Computed values

When the CaCoGa$_4$ (001) surface (Pmma, #51) (20.3 Å film) is calculated with SG4, the D(E) averaged from about 0.2 eV below to about 0.2 eV above E$_F$ is 0.438 states/eV per atom. We ran r2SCAN on Ge$_{Sb}$ in Ti$_6$CSb (R-3, #148) (1 in 4) and found that its unit-cell edge length a is 7.968 Å, its cell parameter along the c axis is 7.007 Å, its average bond length at the dopant site (12 nearest neighbors) is 2.889 Å and its relative variation of the volume per atom is -1.113 %. We ran r2SCAN+D3(BJ)-ATM on the ZrRuPdGa (100) surface (I-4m2, #119) (6.3 Å film) and found that its work function Φ is 4.1 eV. When Va$_{O}$[0] (site 1 of 4) in Al$_2$TaNbO$_8$ (C2, #5) (24-atom cell, from the pure elements) is calculated with PBEsol, the energy of formation is 5.5 eV.